{"compound": "Al3AgIr2Zr3", "space_group": "#189", "method": "LDA", "remark": "doubtful: it includes the strain energy of another functional's geometry", "formation energy [eV atom⁻¹]": -0.71}